First-principles data

solid Co(nbd)(C5H5), molecular crystal, SG C2/c, 8 f.u./primitive cell, disordered structure treated as ordered / rev-vdW-DF2 / average cobalt–carbon bond length: 2.041 Å / shortest intermolecular carbon–hydrogen contact distance: 2.64 Å / smallest intermolecular H–H separation: 2.15 Å / smallest intermolecular C–C separation: 3.53 Å / shortest intermolecular cobalt–carbon contact distance: 4.08 Å